DFT results

* Ti9N in C2/m: r2SCAN meta-GGA D_calc 4.70 g/cc, energy above the convex hull of competing phases 23 meV/atom, cohesive energy per atom 5.11 eV per atom, DOS at EF 0.76 per eV per atom
* nickel trifluoride in R-3: r2SCAN+U D_calc 4.48 g/cc, energy above the convex hull of competing phases -94 meV/atom
* B4CS4 in I-4: r2SCAN meta-GGA D_calc 2.99 g/cc, energy above the convex hull of competing phases 76 meV/atom, cohesive energy per atom 5.26 eV per atom
* Mo2NbB6 in P6/mmm: r2SCAN meta-GGA D_calc 7.26 g/cc, energy above the convex hull of competing phases 124 meV/atom, cohesive energy per atom 6.52 eV per atom, DOS at EF 0.47 per eV per atom